{"compound": "ordered Cs₁₄Hg₀.₅Zn₃.₅P₇", "space_group": "R3̄", "method": "r²SCAN", "average sound velocity v_m [km s⁻¹]": 1.44, "longitudinal sound velocity along the fastest direction [km s⁻¹]": 2.95, "speed of the slowest acoustic mode in its slowest direction [km s⁻¹]": 1.05, "polycrystalline acoustic impedance [MRayl]": 9.3, "Cahill–Watson–Pohl κ_L,min at T = 300 K [W/m·K]": 0.23}
{"compound": "Li4MgPtS4", "space_group": "C2/m", "method": "HSEsol, of the electrons alone, at long wavelengths", "double refraction": 0.487, "n": 2.199}
{"compound": "(0001) Bi₂AlRh₃ surface", "space_group": "P6̄2m", "method": "r2SCAN+rVV10", "WF [eV]": 4.25}
{"compound": "WIn₂O₄", "space_group": "Cm", "system": "spin-paired calculation", "method": "r²SCAN", "cell volume per atom [Å^3/atom]": 20.7}
{"compound": "AlIn₄Li₂As₃Se₄", "space_group": "C2", "method": "TASK", "calculated VBM–CBM gap [eV]": 1.55}
{"compound": "RhAlO₃", "space_group": "C2/m", "method": "a fit to the RPA's screening (on r2SCAN's bands)", "inverse screening length μ [Å⁻¹]": 1.44}
{"compound": "NOF (nitrosyl fluoride)", "space_group": "P2₁2₁2₁", "system": "element: O", "method": "BSE on r2SCAN", "redshift of the first oxygen K-edge peak from the conduction band onset by the Bethe-Salpeter equation [eV]": 7.4, "X-ray linear dichroism (XLD) at the oxygen K edge [Mb]": 6.09}
{"compound": "Ga₂Ni₂CoGe", "space_group": "P2₁2₁2₁", "method": "r²SCAN", "bulk modulus B_0 [GPa]": 170}
{"compound": "(303̄1) omega-zirconium surface", "space_group": "P6/mmm", "method": "r2SCAN+D4", "surface energy [J/m2]": 2.00, "expt.": "Zr (α (hcp), P63/mmc): mean surface energy = 1.9 J/m²"}
{"compound": "BeNiO2", "space_group": "P3m1", "method": "r2SCAN+U", "cell volume per atom [Å^3/atom]": 8.4}
{"compound": "K2NaAgAl4S8", "space_group": "P21/c", "method": "r2SCAN+rVV10", "crystal density [g/cm^3]": 2.64, "E_compound − E_competing phases [meV per atom]": 26, "energy of cohesion [eV per atom]": 4.18}
{"compound": "ordered Ta₀.₅Nb₀.₅V₂", "space_group": "F4̄3m", "method": "r²SCAN", "crystal density [g/cm^3]": 8.81, "E_compound − E_competing phases [meV per atom]": 15, "energy of cohesion [eV per atom]": 5.57, "total density of states (TDOS) at E_F [per eV per atom]": 1.76}
{"compound": "Sn₅Ti₂Hf₉O₃₂", "space_group": "P2", "method": "r²SCAN", "formation energy per atom [eV per atom]": -3.10}
{"compound": "Y4N3S", "space_group": "R-3m", "system": "(01-18) surface", "method": "r2SCAN+rVV10", "WF [eV]": 1.91}
{"compound": "ScHfC2", "space_group": "R-3m", "method": "r2SCAN, from the Fermi surface", "direction-averaged plasma frequency [eV]": 6.24}
{"compound": "(211) AlRh₄Mg₃ surface", "space_group": "Im3̄m", "method": "r²SCAN", "surface energy [J/m2]": 2.09}